Computed values

AlCoTa in P-62m by RPA@PBEsol (remark: doubtful: it includes the strain energy of another functional's geometry) => formation energy per atom -0.3 eV atom⁻¹
ordered Mg0.5Zn1.5RhSi in P3m1 by LDA (remark: doubtful: it includes the strain energy of another functional's geometry) => formation energy per atom -0.5 eV atom⁻¹